Calculations on GaAgCu<sub>2</sub>Sc<sub>4</sub> [R-3m] with r2SCAN yield a V/N of 18.2 Å^3/atom.